Computed values

## non-crystalline InGaZnO4, O atom (bonded to 2 In, 1 Ga and 1 Zn; 3.55 Å from the defect) at interstitial H (charge -1; as H on metal; nearest metals Ga at 1.6 Å, Zn at 1.8 Å, Ga at 2.9 Å, In at 3.0 Å and Ga at 3.2 Å)
r2SCAN results
remark: not checked against measurements; a learned potential made the glass; usually not the lowest form at this charge; without the cell's charged background, about 0.2 eV higher per unit of positive charge; with the core hole its sign may differ
initial-state O 1s binding-energy shift (relative to its element's mean in the defect-free film): -0.12 eV
initial-state O 1s binding-energy shift (relative to the same atom without the defect): -0.27 eV